When the RuO2/Ru(10-15) adsorption system is calculated with rev-vdW-DF2, the shortest Ru(adsorbate)–Ru(surface) bond length is 2.57 angstrom, the nearest-neighbour O_ads–Ru_surf distance is 1.99 angstrom and the longest Ru–O bond in the adsorbed species is 1.96 angstrom.